1. trigonal Ta₂N (ditantalum nitride) (space group P-3m1), random substitution of nitrogen by oxygen, 6.1 per 100 lattice sites, or 18% of the N sites: DFT-PBEsol volumetric strain with respect to the ideal crystal with an equal number of sites (error bar of at least 0.5 percentage points) 0.0 %